Simulation summary

Sb4Se3Te3 (space group P1), neutral Sb vacancy (site 1 of 4), 30-atom cell / PBE+D3(BJ) / average outward relaxation of the first-neighbor shell around the defect: -0.064 Å / largest displacement of a host atom: 0.167 Å
Mg2TaMoO6 (space group R3, #146), neutral Mg on the Ta site (Mg_Ta), supercell of 40 atoms / PW91 (remark: not the ground state) / net spin magnetic moment per cell: 9 Bohr magnetons / largest single-site spin moment (m_max): 2.266 Bohr magnetons
NaH2AlCO5 (space group Imma), neutral F interstitial, 40-atom cell / LDA (remark: doubtful) / net spin magnetic moment per cell: 0.374 Bohr magnetons / largest single-site spin moment (m_max): 0.201 Bohr magnetons
NbSiC2 (space group P3m1, #156), (11-20)-oriented surface, d_slab = 4.8 Å / PBE / electronic DOS in a window of about ±0.2 eV centered on the Fermi energy: 0.354 states/eV per atom